Task: estimate the DFT-PBEsol result for rhombohedral SnSiGe2(11-20) [R3m, No. 160] (slab thickness 6.2 Å, H-passivated).
Answer: electron affinity 3.42 eV

Q: What does DFT-PBE give for a neutral Ba self-interstitial in monoclinic BaTiO3 (barium titanate) [Pm, No. 6] (30-atom supercell, elemental reference states) (remark: doubtful)?
A: The formation energy is 8.39 eV.

Q: What does DFT-PBE give for the (10-10) surface of TiNbC2 [R-3m] (3.6 Å film)?
A: The density of states within about 0.2 eV of the Fermi level is 0.382 states/eV per atom.

Q: What does DFT (LDA) give for tetragonal germanium dioxide(101) (film 7.2 angstroms in thickness)?
A: The surface energy is 1.98 J/m².

Q: What does DFT-PBE give for rhombohedral NaMoO2(11-20) [R-3m, No. 166] (film 4.2 angstroms in thickness)?
A: The work function is 2.35 eV.

Q: What does DFT-PBEsol give for a two-dimensional (2D) nanosheet of PtSSe?
A: The calculated widest gap near the Fermi level is 1.526 eV and the calculated gap between filled and empty levels is 1.526 eV.

Q: What does DFT-PBE give for trigonal Hf2TiCN2(10-10) [P-3m1, No. 164] (film 11.0 angstroms in thickness)?
A: The surface energy is 2.75 J/m².

Q: What does DFT-r2SCAN give for BaTi2As2O [P4/mmm]?
A: The density of states within about 0.4 eV of the Fermi level is 0.535 states/eV per atom.

Task: estimate the rigid-ion Morse (force field) result for Mg4ZnO5 [Immm].
Answer: bulk modulus 172 GPa

Task: estimate the DFT-PBEsol result for Se on the P site in monoclinic NbAsP [C2/m, No. 12] (1 in every 12 substituted).
Answer: substitution energy 0.10 eV

Task: estimate the DFT-PBE result for S on the N site (site 1 of 4) in alpha-silicon nitride (1 in every 16 substituted).
Answer: net spin moment of the cell 0.999 μB and largest spin moment on one atom 0.121 μB

Task: estimate the HSE06@PBE result for trigonal In2AlP2As(11-20) [P3m1, No. 156] (film 10.4 angstroms in thickness).
Answer: calculated smallest direct gap 1.878 eV

Task: estimate the HSE03 result for a two-dimensional (2D) nanosheet of rhombohedral Bi2S3 (bismuth sulfide) [R-3m, No. 166] (1 layer thick).
Answer: electron affinity 5.18 eV

Q: What does DFT-PBE give for half-Heusler LuPtBi [F-43m, No. 216]?
A: The density of states within about 0.4 eV of the Fermi level is 0.077 states/eV per atom.

Q: What does DFT-r2SCAN give for Lu on the Zr site in tetragonal zirconium oxysulfide (1 in every 8 substituted)?
A: The lattice constant a is 3.620 Å, the lattice constant c is 6.381 Å, the mean distance from the doped site to its 4 nearest neighbours is 2.261 Å and the change in volume per atom is 1.179 %.

Q: What does PBE+D3(BJ) give for Ge on the Al site (6-fold site) in monoclinic GaAlO3 [Cm, No. 8] (1 in every 6 substituted) (remark: doubtful: it includes the strain energy of another functional's geometry)?
A: The substitution energy is 5.28 eV.

Q: What does EAM (force field) give for tetragonal Fe2CoPd [P4/mmm, No. 123]?
A: The volume is 12.4 Å³ per atom.

Q: What does optB88-vdW give for a neutral O interstitial in trigonal SnGeSi [P3m1, No. 156] (simulation box of 24 atoms) (remark: doubtful)?
A: The density of states within about 0.4 eV of the Fermi level is 0.063 states/eV per atom.

Task: estimate the PET-OMat-S (machine-learned potential) result for Mo on the W site in hexagonal TaWSe4 [P-6m2, No. 187] (1 in every 4 substituted) (remark: doubtful: it includes the strain energy of another functional's geometry).
Answer: substitution energy -0.39 eV

Task: estimate the DFT-PBE result for a neutral H interstitial in trigonal TiO2 (titanium dioxide) [P3121, No. 152] (27-site supercell, μ_O at the O-rich limit).
Answer: formation energy 1.09 eV

Q: What does DFT-PBE give for a neutral Cu monovacancy in rhombohedral CoCuSi4 [R-3m, No. 166] (24-atom supercell, elemental reference states)?
A: The formation energy is 0.67 eV.

Q: What does DFT-PBEsol give for rhombohedral Sn2GeSi [R3m, No. 160]?
A: The lattice constant a is 4.277 Å, the lattice constant c is 20.93 Å, the density is 5.080 g/cm³, the mean distance to the nearest neighbour is 2.513 Å and the shortest distance between two atoms other than H is 2.405 Å.

Task: estimate the rev-vdW-DF2 result for a two-dimensional (2D) nanosheet of CdI2-type magnesium iodide [P-3m1, No. 164] (1 layer thick).
Answer: ionization energy 6.51 eV

Q: What does DFT-PBEsol give for Cd4Zn2TeS5 [C2]?
A: The volume is 24.1 Å³ per atom.

Q: What does DFT (LDA) give for orthorhombic YSc2AlN4 [Pmm2, No. 25] (remark: doubtful: the gap is so narrow that the bands may be inverted)?
A: The hole mass (harmonic mean over directions) is 0.271 m_e.

Task: estimate the DFT-r2SCAN result for HfTiB4 [P6/mmm].
Answer: lattice constant a 3.083 Å and lattice constant c 6.708 Å

Task: estimate the DFT-PBE result for trigonal SnGe3(11-20) [P3m1, No. 156] (slab thickness 8.4 Å, H-passivated).
Answer: ionization energy 4.66 eV

Q: What does BLYP give for a (110) slab of Ge (germanium) (slab thickness 16.1 Å, H-passivated)?
A: The electron affinity is 3.65 eV.

Q: What does HSE06@PBE give for the (10-10) surface of wurtzite BeO [P63mc] (9.3 Å film)?
A: The calculated band gap is 7.31 eV.
In experiments on bulk BeO (P63mc), the band gap is 10.6 eV.

Task: estimate the SevenNet-l3i5 (machine-learned potential) result for orthorhombic HfZr2CN2 [Imm2, No. 44].
Answer: volume 12.4 Å³ per atom

Task: estimate the PBE+D3(BJ) result for a two-dimensional (2D) nanosheet of rhombohedral Sb2S3 (antimony trisulfide) [R-3m, No. 166] (3-layer).
Answer: mean distance to the nearest neighbour 2.705 Å, height between the outermost atoms 24.66 Å and mean spacing of the layers 9.085 Å

Task: estimate the MACE-MPA-0 (machine-learned potential) result for B on the Si site (site 2 of 2) in 4H-silicon carbide (1 in every 16 substituted).
Answer: substitution energy 1.67 eV